{"formula": "c-indium sesquioxide", "case": "Mo-Al pair (Mo_{In}–Al_{In}), charge +2, spin 1/2, on the In site with 6 O at a mean 2.18 Å and the In site with 6 O at a mean 2.19 Å, about C1 symmetry, nucleus: In with 6 O at 2.11 to 2.27 Å, 3.34 Å from the atom with the most spin", "xc": "DD-PBE0 on HSE06 geometries", "indium-115 quadrupole coupling constant eQV_zz/h [MHz]": 136, "N↑ − N↓ in the atom's Voronoi cell [electrons]": 0.010}